In6 Ir6 Sr1 (Immm, #71) by DFT-r2SCAN → permittivity at 633 nm (ε1) -2.3, permittivity at 633 nm (ε2) 17
Ga1 Ti2 Zn2 (Cmmm, #65) by DFT-r2SCAN → permittivity at 633 nm (ε1) -4.0, permittivity at 633 nm (ε2) 17
C15b CaMgNi₄ by DFT-r2SCAN → permittivity at 633 nm (ε1) -9.1, permittivity at 633 nm (ε2) 17
As1 Nd1 O1 Ru1 (P4/nmm, #129) by DFT-r2SCAN → permittivity at 633 nm (ε1) 15, permittivity at 633 nm (ε2) 15
Al3 Sn2 Y3 Zn1 (P6̄2m, #189) by DFT-r2SCAN → permittivity at 633 nm (ε1) 5.3, permittivity at 633 nm (ε2) 30
La6FeNiIn2 (I4mm) by DFT-r2SCAN → permittivity at 633 nm (ε1) -0.82, permittivity at 633 nm (ε2) 18
Ag2 La1 Sr1 (Fm3̄m, #225) by DFT-r2SCAN → permittivity at 633 nm (ε1) -0.24, permittivity at 633 nm (ε2) 11
Ag1 Mg8 Pt2 (Imm2, #44) by DFT-r2SCAN → permittivity at 633 nm (ε1) -15, permittivity at 633 nm (ε2) 17